First-principles data

Q: What does PW91 give for TaNbMo3 (Cm) (+2% uniaxial strain along [010])?
A: The N(E) within ~0.2 eV of E_F is 0.552 states/eV per atom.

Q: What does PBEsol give for PbSnSbCl (R3m) (+2% biaxial strain in the (0001) plane)?
A: The E(ε) − E(0) is 3.986 meV atom⁻¹ and the average in-plane normal stress (+ tensile, − compressive) is 1.056 GPa.

Task: estimate the r²SCAN result for YRe2SiC (Cmcm) (+1% uniaxial strain along [001]).
Answer: N(E) within ~0.2 eV of E_F 0.441 states/eV per atom, E(ε) − E(0) 1.141 meV atom⁻¹ and stress along the uniaxial loading direction (positive for tension) 2.258 GPa

Q: What does PBEsol give for RuCo (Pm-3m)?
A: The N(E) within ~0.2 eV of E_F is 1.741 states/eV per atom, the average electron speed at the Fermi level is 3.118 10⁵ m/s, the near-E_F spin polarization is -50.56 %, the highest spin moment of any atom is 1.419 μ_B and the ΔE relative to P3m1 is 242.5 meV atom⁻¹.

Q: What does r²SCAN give for Sr2ZrNbO6 (P4/mmm) (at 4 GPa)?
A: The atomic volume is 13.4 Å³ per atom.

Q: What does PBEsol give for CuIn (R-3m)?
A: The atomic volume is 17.3 Å³ per atom.

Task: estimate the PBEsol result for NbWS4 (Cm) (-2.4% biaxial strain in the (100) plane).
Answer: calculated band gap 0.00 eV

Task: estimate the LDA result for C (Fd-3m) (at 1.5 GPa).
Answer: low-frequency dielectric constant 5.8
In the lab, C (diamond, Fd-3m) at ambient pressure shows a static permittivity of 5.7 (CVD).